{"compound": "YIn₃S₆", "space_group": "P2₁/m, #11", "system": "electrons", "method": "HSE06+SOC", "thermopower S with 1e+18 carriers/cm³ at 300 K [μV K⁻¹]": -291, "thermopower S with 1e+19 carriers/cm³ at 300 K [μV K⁻¹]": -123, "thermopower S with 1e+20 carriers/cm³ at 300 K [μV K⁻¹]": -62}
{"compound": "Ba2BiTaO6", "space_group": "R-3", "system": "holes", "method": "HSE06+SOC", "thermopower S with 1e+18 carriers/cm³ at 300 K [μV K⁻¹]": 484, "thermopower S with 1e+19 carriers/cm³ at 300 K [μV K⁻¹]": 292, "thermopower S with 1e+20 carriers/cm³ at 300 K [μV K⁻¹]": 127, "thermopower S with 1e+21 carriers/cm³ at 300 K [μV K⁻¹]": 39}
{"compound": "xenotime yttrium phosphate", "space_group": "I4₁/amd, #141", "system": "electrons", "method": "HSE06+SOC", "thermopower S with 1e+18 carriers/cm³ at 300 K [μV K⁻¹]": -677, "thermopower S with 1e+19 carriers/cm³ at 300 K [μV K⁻¹]": -479, "thermopower S with 1e+20 carriers/cm³ at 300 K [μV K⁻¹]": -284, "thermopower S with 1e+21 carriers/cm³ at 300 K [μV K⁻¹]": -111}
{"compound": "tin disulfide", "space_group": "R3̄m, #166", "system": "electrons", "method": "HSE06+SOC", "thermopower S with 1e+18 carriers/cm³ at 300 K [μV K⁻¹]": -559, "thermopower S with 1e+19 carriers/cm³ at 300 K [μV K⁻¹]": -362, "thermopower S with 1e+20 carriers/cm³ at 300 K [μV K⁻¹]": -175, "thermopower S with 1e+21 carriers/cm³ at 300 K [μV K⁻¹]": -43}
{"compound": "SrTeO3·H2O", "space_group": "P21/c", "system": "electrons", "method": "r²SCAN+SOC", "thermopower S with 1e+18 carriers/cm³ at 300 K [μV K⁻¹]": -586, "thermopower S with 1e+19 carriers/cm³ at 300 K [μV K⁻¹]": -388, "thermopower S with 1e+20 carriers/cm³ at 300 K [μV K⁻¹]": -202, "thermopower S with 1e+21 carriers/cm³ at 300 K [μV K⁻¹]": -74}
{"compound": "C₆H₁₀N₃O₆PZn", "space_group": "P1̄, #2", "system": "electrons", "method": "r²SCAN+SOC", "remark": "The electrons are so heavy that they may hop rather than move in bands, which the calculation assumes", "thermopower S with 1e+18 carriers/cm³ at 300 K [μV K⁻¹]": -698, "thermopower S with 1e+19 carriers/cm³ at 300 K [μV K⁻¹]": -499, "thermopower S with 1e+20 carriers/cm³ at 300 K [μV K⁻¹]": -302, "thermopower S with 1e+21 carriers/cm³ at 300 K [μV K⁻¹]": -110}
{"compound": "HfNb₃O₆", "space_group": "R3̄, #148", "system": "electrons", "method": "r²SCAN+SOC", "remark": "The undoped crystal's own electrons and holes change the coefficient by 10 μV/K or more up to 10¹⁸ per cm³ at 900 K, and the second set's often at heavier doping and lower temperature too. Those values hang on the gap, and on giving electrons and holes the same relaxation time. r2SCAN usually makes a gap too narrow. HSE06 gives these bands a gap of 2.00 eV; The electrons are so heavy that they may hop rather than move in bands, which the calculation assumes", "thermopower S with 1e+18 carriers/cm³ at 300 K [μV K⁻¹]": -745, "thermopower S with 1e+19 carriers/cm³ at 300 K [μV K⁻¹]": -547, "thermopower S with 1e+20 carriers/cm³ at 300 K [μV K⁻¹]": -348, "thermopower S with 1e+21 carriers/cm³ at 300 K [μV K⁻¹]": -145}
{"compound": "InSe3", "space_group": "P1", "system": "holes", "method": "HSE06+SOC", "thermopower S with 1e+18 carriers/cm³ at 300 K [μV K⁻¹]": 602, "thermopower S with 1e+19 carriers/cm³ at 300 K [μV K⁻¹]": 405, "thermopower S with 1e+20 carriers/cm³ at 300 K [μV K⁻¹]": 220, "thermopower S with 1e+21 carriers/cm³ at 300 K [μV K⁻¹]": 59}
{"compound": "AgZn₂GaTe₄", "space_group": "I4̄2m, #121", "system": "holes", "method": "HSE06+SOC", "thermopower S with 1e+18 carriers/cm³ at 300 K [μV K⁻¹]": 447, "thermopower S with 1e+19 carriers/cm³ at 300 K [μV K⁻¹]": 257, "thermopower S with 1e+20 carriers/cm³ at 300 K [μV K⁻¹]": 99, "thermopower S with 1e+21 carriers/cm³ at 300 K [μV K⁻¹]": 29}
{"compound": "PrAsS", "space_group": "Pnma, #62", "system": "holes", "method": "r²SCAN+SOC", "remark": "The undoped crystal's own electrons and holes change the coefficient by 10 μV/K or more up to 10¹⁸ per cm³ at 300 K, up to 10¹⁹ at 600 K and up to 10²⁰ at 900 K, and the second set's often at heavier doping and lower temperature too. Those values, of which some even have their sign reversed, hang on the gap, and on giving electrons and holes the same relaxation time. r2SCAN usually makes a gap too narrow. In the DFT code and without spin-orbit coupling, HSE06 gives these bands a gap of 0.05 eV", "thermopower S with 1e+18 carriers/cm³ at 300 K [μV K⁻¹]": 73, "thermopower S with 1e+19 carriers/cm³ at 300 K [μV K⁻¹]": 152, "thermopower S with 1e+20 carriers/cm³ at 300 K [μV K⁻¹]": 39, "thermopower S with 1e+21 carriers/cm³ at 300 K [μV K⁻¹]": 40}
{"compound": "tristrontium silicate", "space_group": "I4/mcm, #140", "system": "electrons", "method": "r²SCAN+SOC", "thermopower S with 1e+18 carriers/cm³ at 300 K [μV K⁻¹]": -409, "thermopower S with 1e+19 carriers/cm³ at 300 K [μV K⁻¹]": -228, "thermopower S with 1e+20 carriers/cm³ at 300 K [μV K⁻¹]": -127, "thermopower S with 1e+21 carriers/cm³ at 300 K [μV K⁻¹]": -62}
{"compound": "Mg₃WO₆", "space_group": "P2₁/c, #14", "system": "holes", "method": "HSE06+SOC", "thermopower S with 1e+18 carriers/cm³ at 300 K [μV K⁻¹]": 701, "thermopower S with 1e+19 carriers/cm³ at 300 K [μV K⁻¹]": 503, "thermopower S with 1e+20 carriers/cm³ at 300 K [μV K⁻¹]": 309, "thermopower S with 1e+21 carriers/cm³ at 300 K [μV K⁻¹]": 136}
{"compound": "Ba₃Sc₄O₉", "space_group": "R3̄m, #166", "system": "electrons", "method": "r²SCAN+SOC", "thermopower S with 1e+18 carriers/cm³ at 300 K [μV K⁻¹]": -683, "thermopower S with 1e+19 carriers/cm³ at 300 K [μV K⁻¹]": -485, "thermopower S with 1e+20 carriers/cm³ at 300 K [μV K⁻¹]": -290, "thermopower S with 1e+21 carriers/cm³ at 300 K [μV K⁻¹]": -112}
{"compound": "MoTe2", "space_group": "P-6m2", "system": "electrons", "method": "r²SCAN+SOC", "remark": "The undoped crystal's own electrons and holes change the coefficient by 10 μV/K or more up to 10¹⁹ per cm³ at 900 K, and the second set's often at heavier doping and lower temperature too. Those values hang on the gap, and on giving electrons and holes the same relaxation time. r2SCAN usually makes a gap too narrow. HSE06 gives these bands a gap of 1.17 eV", "thermopower S with 1e+18 carriers/cm³ at 300 K [μV K⁻¹]": -638, "thermopower S with 1e+19 carriers/cm³ at 300 K [μV K⁻¹]": -440, "thermopower S with 1e+20 carriers/cm³ at 300 K [μV K⁻¹]": -245, "thermopower S with 1e+21 carriers/cm³ at 300 K [μV K⁻¹]": -84}
{"compound": "Sc₂TeSe₂", "space_group": "Immm, #71", "system": "holes", "method": "r²SCAN+SOC", "remark": "The undoped crystal's own electrons and holes change the coefficient by 10 μV/K or more up to 10¹⁸ per cm³ at 900 K, and the second set's often at heavier doping and lower temperature too. Those values hang on the gap, and on giving electrons and holes the same relaxation time. r2SCAN usually makes a gap too narrow. HSE06 gives these bands a gap of 1.16 eV", "thermopower S with 1e+18 carriers/cm³ at 300 K [μV K⁻¹]": 336, "thermopower S with 1e+19 carriers/cm³ at 300 K [μV K⁻¹]": 155, "thermopower S with 1e+20 carriers/cm³ at 300 K [μV K⁻¹]": 60, "thermopower S with 1e+21 carriers/cm³ at 300 K [μV K⁻¹]": 40}
{"compound": "Mg₄V₂O₉", "space_group": "P3̄c1, #165", "system": "electrons", "method": "HSE06+SOC", "remark": "The electrons are so heavy that they may hop rather than move in bands, which the calculation assumes", "thermopower S with 1e+18 carriers/cm³ at 300 K [μV K⁻¹]": -766, "thermopower S with 1e+19 carriers/cm³ at 300 K [μV K⁻¹]": -568, "thermopower S with 1e+20 carriers/cm³ at 300 K [μV K⁻¹]": -370, "thermopower S with 1e+21 carriers/cm³ at 300 K [μV K⁻¹]": -176}
{"compound": "BaCu2F8", "space_group": "C2", "system": "holes", "method": "r²SCAN+SOC", "remark": "The undoped crystal's own electrons and holes change the coefficient by 10 μV/K or more up to 10¹⁹ per cm³ at 900 K, and the second set's often at heavier doping and lower temperature too. Those values hang on the gap, and on giving electrons and holes the same relaxation time. r2SCAN usually makes a gap too narrow. HSE06 gives these bands a gap of 3.42 eV; The holes are so heavy that they may hop rather than move in bands, which the calculation assumes", "thermopower S with 1e+18 carriers/cm³ at 300 K [μV K⁻¹]": 788, "thermopower S with 1e+19 carriers/cm³ at 300 K [μV K⁻¹]": 590, "thermopower S with 1e+20 carriers/cm³ at 300 K [μV K⁻¹]": 391, "thermopower S with 1e+21 carriers/cm³ at 300 K [μV K⁻¹]": 191}
{"compound": "Zn2TeS", "space_group": "Cm", "system": "holes", "method": "HSE06+SOC", "thermopower S with 1e+18 carriers/cm³ at 300 K [μV K⁻¹]": 477, "thermopower S with 1e+19 carriers/cm³ at 300 K [μV K⁻¹]": 288, "thermopower S with 1e+20 carriers/cm³ at 300 K [μV K⁻¹]": 141, "thermopower S with 1e+21 carriers/cm³ at 300 K [μV K⁻¹]": 23}
{"compound": "MgGaAlSe4", "space_group": "I-4", "system": "holes", "method": "HSE06+SOC", "thermopower S with 1e+18 carriers/cm³ at 300 K [μV K⁻¹]": 611, "thermopower S with 1e+19 carriers/cm³ at 300 K [μV K⁻¹]": 414, "thermopower S with 1e+20 carriers/cm³ at 300 K [μV K⁻¹]": 226, "thermopower S with 1e+21 carriers/cm³ at 300 K [μV K⁻¹]": 89}
{"compound": "LaTaO4", "space_group": "Cmc21", "system": "electrons", "method": "HSE06+SOC", "thermopower S with 1e+18 carriers/cm³ at 300 K [μV K⁻¹]": -582, "thermopower S with 1e+19 carriers/cm³ at 300 K [μV K⁻¹]": -386, "thermopower S with 1e+20 carriers/cm³ at 300 K [μV K⁻¹]": -210, "thermopower S with 1e+21 carriers/cm³ at 300 K [μV K⁻¹]": -91}
{"compound": "SrTi₂O₅", "space_group": "C2, #5", "system": "electrons", "method": "HSE06+SOC", "thermopower S with 1e+18 carriers/cm³ at 300 K [μV K⁻¹]": -504, "thermopower S with 1e+19 carriers/cm³ at 300 K [μV K⁻¹]": -308, "thermopower S with 1e+20 carriers/cm³ at 300 K [μV K⁻¹]": -132, "thermopower S with 1e+21 carriers/cm³ at 300 K [μV K⁻¹]": -35}
{"compound": "orthorhombic lithium magnesium nitride", "system": "electrons", "method": "r²SCAN+SOC", "thermopower S with 1e+18 carriers/cm³ at 300 K [μV K⁻¹]": -469, "thermopower S with 1e+19 carriers/cm³ at 300 K [μV K⁻¹]": -279, "thermopower S with 1e+20 carriers/cm³ at 300 K [μV K⁻¹]": -118, "thermopower S with 1e+21 carriers/cm³ at 300 K [μV K⁻¹]": -30}
{"compound": "CuMg₂GaSe₄", "space_group": "I4̄2m, #121", "system": "holes", "method": "HSE06+SOC", "thermopower S with 1e+18 carriers/cm³ at 300 K [μV K⁻¹]": 539, "thermopower S with 1e+19 carriers/cm³ at 300 K [μV K⁻¹]": 346, "thermopower S with 1e+20 carriers/cm³ at 300 K [μV K⁻¹]": 181, "thermopower S with 1e+21 carriers/cm³ at 300 K [μV K⁻¹]": 76}
{"compound": "SrZr₄(PO₄)₆", "space_group": "R3̄, #148", "system": "holes", "method": "HSE06+SOC", "remark": "The holes are so heavy that they may hop rather than move in bands, which the calculation assumes", "thermopower S with 1e+18 carriers/cm³ at 300 K [μV K⁻¹]": 773, "thermopower S with 1e+19 carriers/cm³ at 300 K [μV K⁻¹]": 575, "thermopower S with 1e+20 carriers/cm³ at 300 K [μV K⁻¹]": 376, "thermopower S with 1e+21 carriers/cm³ at 300 K [μV K⁻¹]": 176}